compound; space group; case; functional; remark; ρλ figure of merit for c-axis transport [10⁻¹⁶ Ω m²]
tetragonal PtCa2LaBa; P4/mmm; same cell size and shape as BaSrCa2Pt; DFT (PBEsol); -; 22.78
trigonal Al2Pt2LuMg; P-3m1; same cell size and shape as MgLaPt2Al2; DFT (PBEsol); -; 12.69
rhombohedral InAg5; R32; -; DFT (r2SCAN); -; 11.46
tetragonal Ru2LaGeP; I4mm; same cell size and shape as SrRu2GeP; DFT (PBEsol); -; 9.898
tetragonal SnLaO; P4/nmm; -; DFT (PBEsol); -; 149.8
rhombohedral AgZn3Ba2; R-3m; -; DFT (r2SCAN); -; 15.64
tetragonal In2ZnSr3; P4/mmm; same cell size and shape as Sr3MgIn2; DFT (PBEsol); -; 16.38
Hf3RuGa2; P4/mmm; -; DFT (PBEsol); -; 14.46
tetragonal CuRhScSi2; I-4m2; -; DFT (r2SCAN); -; 7.162
ZnCo3Al2; P4/mmm; on the lattice of MgCo3Al2; DFT (PBEsol); -; 21.05
tetragonal TiLuSi; P4/nmm; same cell size and shape as LuTiGe; DFT (PBEsol); -; 38.91
Sr2Rh3Al; R-3m; on the lattice of Ca2Rh3Al; DFT (r2SCAN); -; 16.57
hexagonal AuLuGe; P63mc; -; DFT (PBEsol); -; 116.5
tetragonal Cu2NbTi; P4/mmm; same cell size and shape as TiNbZn2; DFT (PBEsol); doubtful; 11.05
hexagonal GaInPd2Ti2; P-6m2; -; DFT (r2SCAN); -; 5.101
tetragonal MoV; P4/mmm; m/n superlattice, m = 3, n = 3; DFT (r2SCAN); -; 10.85
tetragonal SnIn; P4/mmm; -; DFT (r2SCAN); -; 8.541
Ti3PtZn2; P-3m1; -; DFT (r2SCAN); -; 11.09
tetragonal ScLaAs; P4/nmm; same cell size and shape as SrScAs; DFT (r2SCAN); -; 17.93
TaNbAgNi; P4mm; -; DFT (PBEsol); -; 17.21
BaMgAg2In; I-4m2; -; DFT (r2SCAN); -; 26.45
tetragonal Sc2MgCAs; P4/mmm; same cell size and shape as MgSc2CSb; DFT (r2SCAN); -; 19.13
tetragonal GaSc2YN; P4/mmm; -; vdW-DF2; -; 20.05
tetragonal NbSi2C3; I-4m2; -; DFT (r2SCAN); -; 33.18